We ran HSE on oxygen vacancy near the a-ZrO2/a-SiO2 interface (4.0 Å from interface 2 in a-ZrO2, coordinated by 3 Zr) (remark: one site in one model; this method missed its lab check) and found that its 91Zr isotropic hyperfine interaction at the main spin-bearing atom, charge state -1 is 48.8 MHz.

When O-deficient site (V_O) with 2 H added, close to the a-ZrO2/a-Al2O3 interface (at a depth of 0.1 Å in amorphous Al2O3 from interface 1) is calculated with HSE (remark: one site in one model; this method missed its lab check), the 91Zr isotropic hyperfine interaction at the main spin-bearing atom, charge state +1 is -83.3 MHz.